Calculated properties

cubic Mn₂FeGa, -2% biaxial strain in the (001) plane | HSE12 | density of states within about 0.2 eV of the Fermi level: 0.292 states/eV per atom | spin polarisation near the Fermi level: -34.92 % | largest spin moment on one atom: 4.425 μB
Ag₃Zn (I4/mmm, tetragonal) | r²SCAN+SOC | density of states within about 0.2 eV of the Fermi level: 0.262 states/eV per atom | mean Fermi velocity: 13.90 10⁵ m/s
LiAlO₂ (I4̄2d, tetragonal) | AFQMC | cohesive energy: 5.681 eV/atom
NbTa₇ (P4/mmm, tetragonal) | HISS | density of states within about 0.2 eV of the Fermi level: 1.056 states/eV per atom
AgHg₂InTe₄ (I4̄2m, tetragonal) | r2SCAN meta-GGA | bulk modulus: 41 GPa
MgLaNi₂Bi₂ (P3̄m1, trigonal) | r2SCAN meta-GGA | lattice constant a: 4.478 Å | lattice constant c: 7.454 Å | density: 8.963 g/cm³ | mean distance to the nearest neighbour: 2.784 Å
RuPt (P4/mmm, tetragonal) | HSE06 hybrid DFT | lowest optical phonon at the zone centre (negative if imaginary): 163.1 cm⁻¹
Sr₂BiTaO₆ (Fm3̄m, cubic) | DFT (PBEsol) | energy of formation: -2.49 eV per atom